Calculated properties

| formula | method | remark | result | experimental value |
|---|---|---|---|---|
| interface between Be0.7Si0.3O1.3 and GaN | dielectric-dependent PBE0 | a learned potential made the glass | calculated insulator band gap 8.556 eV | - |
| Ru on Ge(001) | r2SCAN with HSE06 band edges | - | ΦBn 0.60 eV; ΦBp 0.05 eV | Ru on Ge: Schottky barrier for electrons 0.38 eV (300 K, n-type) |
| Zr5Si3 contact to Si(111) | r2SCAN | - | interfacial energy 0.99 J/m^2 | - |
| tetragonal CdSnAs2(110)/cubic InAs(110) heterostructure | r2SCAN+rVV10 with dielectric-dependent hybrid r2SCAN band edges | not checked against measurements | valence band offset ΔEv (positive if lower in InAs) 0.04 eV; conduction band offset ΔEc (positive if lower in InAs) -0.06 eV | - |
| VFe on α-Ga2O3(0001) | r2SCAN with HSE06 band edges | this method failed its lab check | ΦBn 0.68 eV; ΦBp 3.94 eV | - |
| Ti contact to CdTe(110) | r2SCAN | - | interfacial energy -0.15 J/m^2 | - |
| CoTc on amorphous HfO2 | r2SCAN | a learned potential made the glass; this method failed a lab check: effective work function on HfO₂ | effective work function 4.210 eV | - |
| single-layer GaS in contact with As(01-12) | r2SCAN+rVV10 | - | rigid work of separation 0.274 J/m^2; sheet-to-surface distance 3.38 Å; work function Φ of the contact 4.507 eV; ΔE_vac on adding the sheet -0.058 eV | - |